Simulation summary

LaCu4GeP2 [P4/nmm]
functional: r2SCAN meta-GGA
imaginary part of the interband dielectric function at 3 eV: 12
imaginary part of the interband dielectric function at 5 eV: 7.9

Sr$_3$Ni$_3$Ga$_8$ [Immm, #71]
functional: r2SCAN meta-GGA
average Sr Bader charge: 1.33 e
average Ni Bader charge: -0.50 e
average Ga Bader charge: -0.31 e

Th$_2$AuSi$_3$ [P$\bar{6}$m2, #187]
functional: r2SCAN meta-GGA
(ρλ)_max (worst transport axis): 44.4 ×10⁻¹⁶ Ω m²

Na$_2$CuMgCl$_5$ [Cmc2$_1$, #36]
functional: r2SCAN meta-GGA
enthalpy of formation: -1.75 eV per atom

Ba$_2$NiIrSi$_2$ [P$\bar{4}$m2, #115]
functional: r2SCAN+rVV10
imaginary part of the interband dielectric function at 0.5 eV: 33
imaginary part of the interband dielectric function at 0.75 eV: 35
imaginary part of the interband dielectric function at 1 eV: 23
imaginary part of the interband dielectric function at 1.25 eV: 17
imaginary part of the interband dielectric function at 1.5 eV: 14
imaginary part of the interband dielectric function at 2 eV: 13

CsSF$_5$ [P2$_1$/m, #11]
functional: r2SCAN shifted to the HSE06 gap
real part of the refractive index at 589 nm with the electric field 27° off the a axis: 1.43
n$_b$(589 nm): 1.54
refractive index n for 589 nm light polarised at 10° to the c axis: 1.54

Ce$_2$Pd$_9$Sb$_3$ [Cmcm, #63]
functional: r2SCAN meta-GGA
(ρλ)_max (worst transport axis): 26.7 ×10⁻¹⁶ Ω m²
spin polarization P of the electric current: 0.0 %

Ca2Pt3AlSi4 [P-4m2]
functional: r2SCAN meta-GGA
density of states at the Fermi level with spin-orbit coupling: 0.35 per eV per atom
atomization energy per atom with SOC: 5.08 eV per atom